Compound; Symmetry; Method; VBM-referenced Fermi energy at the hole-doping limit [eV]; n-type Fermi-level pinning position below the conduction band edge [eV]
tetragonal Ba3In2O5ClF; I4mm, no. 107; the study of doping limits (r²SCAN, against HSE06's band edges); 0.67; 0.28